formula & system & functional & remark & Δ_subE_ZPE [kJ mol⁻¹] \\
\hline
solid Pd(C11H5F6N2)(acac) (C11H5F6N2 has SMILES FC(F)(F)c1cc(C(F)(F)F)c(-c2ccccn2)[n-]1) & molecular crystal, space group P-1, Z = 2 in the primitive cell & rev-vdW-DF2 & this method missed its lab check on differences between like compounds & -3.7 \\